Calculated properties

We ran ωB97X-D3(BJ) on the gas-phase ligand exchange WOF4 + AlI3 → WOF3I + AlFI2 and found that its W-I distance (new bond, first product) is 2.61 Å, its Mayer bond order (MBO) of the newly formed W–I bond in the first product is 1.15, its Hirshfeld partial charge on the W atom of the first product is 0.86 e, its r_Al–F (new bond in product 2) is 1.64 Å, its Mayer bond order of the new Al-F bond in the second product is 1.14 and its Hirshfeld (stockholder) charge on the second product's Al atom is 0.50 e.
We ran r2SCAN on HSE06 geometries on Ag on the Si site in zinc-blende Si0.5Ge0.5 (an ordered alloy, charge -2, spin 1/2, about C1 symmetry, nucleus: Si with 4 Ge at 2.40 to 2.41 Å, 6.01 Å from the atom with the most spin) (remark: the isotropic part lacks core polarization) and found that its A_iso(²⁹Si) is -27.0 MHz and its A_dip(²⁹Si) (A∥ = A_iso + 2A_dip) is -3.94 MHz.